DFT results

Q: What does r²SCAN give for Zn-Si co-doped wurtzite Al$_{0.75}$Sc$_{0.25}$N with 8.33% Zn and 8.33% Si on the cation sites (stress-free, one Al$_{28}$Sc$_{12}$Si$_{4}$Zn$_{4}$N$_{48}$ SQS, homogeneous ferroelectric reversal along the path through the layered-hexagonal nonpolar reference) (remark: not checked against measurements)?
A: The switching barrier is 164.9 meV per formula unit, the energy of the reversed state relative to the start, with the dopants left in place is 9.6 meV per formula unit and the spontaneous polarization (half the charge switched along c) is 117.8 μC/cm².

Task: estimate the GGA-PBEsol result for the nickel interstitial in hexagonal lanthana (P$\bar{3}$m1, trigonal) (at the global minimum of its migration energy profile) (remark: not checked against measurements).
Answer: lowest principal value of the elastic dipole (positive if it expands the crystal) (charge 0) 11.6 eV, middle principal value of the elastic dipole (positive if it expands the crystal) (charge 0) 14.9 eV and highest principal value of the elastic dipole (positive if it expands the crystal) (charge 0) 20.1 eV

Q: What does HSE06 ΔSCF on r2SCAN+rVV10 geometries give for a Hf atom (in C6H18HfN3; bonded to 3 N, and to 2 N of the surface) of the adsorbed product of the step N-Hf(NEtMe)3* + NH3 → N-Hf(NH2)(NEtMe)2* + HNEtMe (earlier: Hf(NEtMe)4 binds at N-H and loses NEtMe as HNEtMe) on β-Si$_{3}$N$_{4}$(0001) (6.0 NH$_{2}$/nm², 6.0 NH/nm²) (0.67 nm⁻² coverage) (remark: its lab check passed, but had no case like this; its calibration, in a metal, may not carry over; the product may have lower forms; less sure for a transition metal in a compound)?
A: The core-level Hf 4f7/2 binding energy (from the vacuum level of the adsorbate-free surface, calibrated to one measured line) is 19.11 eV.

Task: estimate the r2SCAN+rVV10 + transition-state theory with a kT/h prefactor result for a regular Zn-O bond near the interface of amorphous SiO2 on amorphous InGaZnO4 (0.6 Å into the amorphous SiO2 from interface 1, total charge 0, reaction: Zn-O + H2O → Zn-OH + H-O) (remark: one path at one site in one model; the bonds that change differ from those named; not checked against measurements).
Answer: log10 of the zero-point-corrected forward rate per second (at 125 °C) -10.7, log10 of the zero-point-corrected forward rate per second (at 400 °C) -0.8, log10 of the zero-point-corrected reverse rate per second (at 125 °C) 10.2 and log10 of the zero-point-corrected reverse rate per second (at 400 °C) 11.5

Q: What does transition-state theory on r2SCAN+rVV10 give for the reaction SiMe3(OMe) → SiMe3* + OMe* (with further changes of bonds; SiMe3(OMe) = methoxytrimethylsilane) on amorphous HfO$_{2}$ film surface with an areal OH density of 6.7/nm² (1.19 nm² periodic slab, gas held at 10 Pa) (remark: this method missed its lab check on sticking probabilities; a lower path may exist; one patch of a glass that a learned potential made; other bonds change too; the product can fall back, so it assumes a further step that takes 1 s; with estimated vibrations)?
A: The log10 of the net rate per site in s⁻¹, ignoring competing reactions (150 °C) is -4.9, the log10 of the net rate per site in s⁻¹, ignoring competing reactions (250 °C) is -4.6, the log10 of the net rate per site in s⁻¹, ignoring competing reactions (350 °C) is -5.0 and the log10 of the net rate per site in s⁻¹, ignoring competing reactions (450 °C) is -6.5.

Q: What does HSE06 give for O_i in a melt-quenched a-InGaZnO$_{4}$ model, dT/dt = -270 K/ps during the quench (at a site where it rests at charge 0 as a peroxide ion, with O bonded to Ga at 2.05 Å, and O bonded to Zn at 1.98 Å, In at 2.28 Å, In at 2.29 Å, Fermi level at the conduction band minimum, against ½O2) (remark: a learned potential made the glass; not checked against measurements, and a related check on crystals missed; one site in one model)?
A: The formation energy (charge 0) is 1.34 eV.

Task: estimate the transition-state theory on HSE06-D3(BJ)//r2SCAN+rVV10 with a ωB97M-V cluster correction result for the reaction O-H* + GeCl4 → O-GeCl3* + HCl (first ligand exchange) on α-cristobalite SiO2(101) with 4.9 single silanols per nm² (1.63 nm² cell) (remark: r2SCAN+rVV10 missed its lab check on barriers; a higher saddle may lie on the way).
Answer: log10 of the rate of crossing the barrier in s⁻¹ (from the gas at 1 Torr, per free site, 100 °C) -4.5, log10 of the rate of crossing the barrier in s⁻¹ (from the gas at 1 Torr, per free site, 200 °C) -3.4, log10 of the rate of crossing the barrier in s⁻¹ (from the gas at 1 Torr, per free site, 300 °C) -2.7, log10 of the rate of crossing the barrier in s⁻¹ (from the gas at 1 Torr, per free site, 400 °C) -2.2, log10 of the rate constant of crossing the barrier in s⁻¹ (from the adsorbed state, 100 °C) 0.6 and log10 of the rate constant of crossing the barrier in s⁻¹ (from the adsorbed state, 200 °C) 2.9

Task: estimate the PBE0-D3(BJ)//ωB97X-D3(BJ) result for the gas-phase dissociative electron attachment e⁻ + Si(vinyl)F → Si(vinyl)⁻ + F (remark: not checked against measurements).
Answer: thermochemical threshold energy at 0 K 4.87 eV

Task: estimate the HSE06-D3(BJ)//r2SCAN+rVV10 with a ωB97M-V cluster correction result for the reaction SbH3(g) → SbH2* + H* (dissociative adsorption) at the two atoms of one dimer (bare Ge and bare Ge) on otherwise H-covered Ge(001)-2×1 (2.56 nm² cell) (remark: r2SCAN+rVV10 missed its lab check on barriers).
Answer: activation barrier (from the adsorbed state) 0.76 eV, transition-state energy (relative to the separated reactants) -0.11 eV and reverse barrier 2.12 eV

Q: What does r²SCAN give for Ti at the coincidence interface of Rh(111) with N-terminated TiN(111) (one solute atom per 1.00 nm², matched at 16:13 surface cells, rotated by 13.9°, TiN strained by -0.4% and -0.4%) (remark: not checked against measurements; an idealized interface, with no sites tried inside the TiN)?
A: The segregation energy from a substitutional site in bulk Rh (negative if bound) (most stable site) is -1.24 eV.

Task: estimate the PBE0-D3(BJ)/SMD//B3LYP-D4 result for the H$_{3}$O⁺-assisted cleavage of the Si–N bond of Si(NH$_{2}$)$_{3}$-N(SiH$_{3}$)$_{2}$ (a Si3N4 model cluster) by HF in water (associative mechanism, 3 additional explicit waters, preformed etchant complex at 1 mol/L) (remark: this method missed its lab check; in ωB97M-V/SMD it lies below a neighboring minimum, so is no barrier from that side).
Answer: Gibbs energy of the second transition state relative to the separated reactants (2 H transfers, 25 °C) -42.6 kJ/mol and Gibbs energy of the third transition state relative to the separated reactants (H transfer, 25 °C) -91.2 kJ/mol

Task: estimate the r2SCAN+rVV10 result for one Mo adatom on free-standing graphene containing a V3 triple vacancy (adatom at its binding site) (remark: this method missed its lab check).
Answer: distance from the sheet's mid-plane 0.38 Å

Task: estimate the optB88-vdW//r2SCAN+rVV10 result for the reaction Ru(dmbd)(CO)3 → Ru(dmbd)(CO)2* + CO* (Ru(dmbd)(CO)3 = tricarbonyl(2,3-dimethylbutadiene)ruthenium) at a full inhibitor layer of butylphosphonic acid (bound by BuPO3H2 → PC4H10O3* + ½ H2; 5.7 per nm²) on bare ruthenium(0001) (supercell area of 1.57 nm²) (remark: not checked against measurements; a surface atom is drawn up, over an unknown barrier; includes a rearrangement of the surface; other bonds change too; the reference layer relaxed to a lower form; the top may be a constrained point on the way into the layer).
Answer: transition-state energy (relative to the separated reactants) 4.99 eV

Q: What does transition-state theory on rev-vdW-DF2//r2SCAN+rVV10 give for MoCl5 adsorbed on a full inhibitor layer of pyridine (bound by pyridine → C5H4N* + H*; 3.8 per nm²), less one molecule per cell, on bare C54-TiSi$_{2}$(001) slab (supercell area of 1.57 nm²) (remark: not checked against measurements; the slab has a lower form; with estimated vibrations)?
A: The Arrhenius activation energy of molecular desorption (400 °C) is 3.83 eV, the log10 of the rate constant of molecular desorption in s⁻¹ (250 °C) is -17.6, the log10 of the rate constant of molecular desorption in s⁻¹ (400 °C) is -9.3 and the log10 of the rate constant of molecular desorption in s⁻¹ (550 °C) is -4.1.

Task: estimate the ωB97M-V//ωB97X-D3(BJ) result for the gas-phase dissociative electron attachment e⁻ + Ga(Me-amd) → Ga + Me-amd⁻ (Me-amd: N,N'-dimethylacetamidinato) (remark: not checked against measurements).
Answer: thermochemical threshold energy at 0 K 1.93 eV

Task: estimate the B3LYP-D4/C-PCM result for the first intermediate in the aqueous cleavage of the Si-N bond of Si(SiH3)(NH2)2-NHSiH3 (a cluster model of silicon-rich nitride) by acid hydrolysis with H3O⁺ (3 further explicit waters, etchant at 1 mol/L, associative path; at this point: adduct).
Answer: Si-N distance (bond to the leaving group) 1.733 Å, Si-O distance (new bond) 1.917 Å and angle between the new bond and the bond to the leaving group 90 degrees

Task: estimate the ωB97M-V//ωB97X-D3(BJ) result for gaseous POCl3 (name: phosphoryl chloride).
Answer: change in the cation's energy on relaxing from the neutral's geometry -0.73 eV

Q: What does r2SCAN+rVV10//PBE0-D3(BJ) give for the gas-phase reaction AlH3 → AlH2 + H (remark: not checked against measurements)?
A: The reaction enthalpy at 298 K is 336.3 kJ/mol.

Q: What does r2SCAN-D4//ωB97X-D3(BJ) give for gaseous TaI (name: tantalum monoiodide) (remark: not checked against measurements; includes a large, rough spin-orbit shift; a ground state's spin is unsure)?
A: The adiabatic electron affinity is 1.50 eV.

Task: estimate the rev-vdW-DF2 result for orthorhombic dicobalt phosphide (remark: a lower electronic state may exist).
Answer: shortest Co-Co distance 2.513 Å, shortest Co-P distance 2.141 Å and shortest P-P distance 3.227 Å

Q: What does PBEsol on HSE06 geometries give for a gallium-site vacancy complexed with the fluorine interstitial in wurtzite gallium nitride (charge -1, spin 1/2, about C1 symmetry, nucleus: Ga with 4 N at 1.91 to 1.96 Å, 1.91 Å from the atom with the most spin)?
A: The quadrupole coupling eQVzz/h of ⁶⁹Ga is 13.7 MHz and the net spin on the atom (in its Voronoi cell) is -0.002 electrons.

Q: What does PBEsol on rescaled r2SCAN geometries give for an excess hydrogen atom in a-Ta$_{2}$N (one structural model, bottleneck (highest saddle) of the easiest percolating pathway, distances to Ta: 1.80, 1.89, 1.94 Å, zero-point energy neglected) (remark: not checked against measurements; for H in metallic glasses such barriers are mostly above the measured ones; a learned potential made the glass)?
A: The activation energy of permeation (per atom, from H2 gas) is -0.05 eV and the activation energy of diffusion is 0.69 eV.

Task: estimate the ωB97M-V//ωB97X-D3(BJ) result for gas-phase negative ion formation via e⁻ + SOF → SO⁻ + F (remark: not checked against measurements).
Answer: thermochemical threshold energy at 0 K 2.59 eV

Q: What does HSE06 give for the carbon interstitial in zinc-blende SiGe (ordered alloy, lowest-energy configuration along the migration path) (remark: not checked against measurements)?
A: The relaxation volume (charge 0) is 9.3 Å³.